First-principles data

O vacancy with added NH near the interface of SiO2 on the polar faces of 4H-SiC (model 3), 0.8 Å into the amorphous SiO2 from interface 1, the Si face, (0001), of 4H-SiC against SiO2 / TASK (remark: one site in one model; one charge is only metastable; the passivant doesn't stay bonded at the defect; the same calculation in HSE06 missed its lab check) / trap energy E_T − E_V for the 0/-2 transition, with E_V of 4H-SiC: 3.00 eV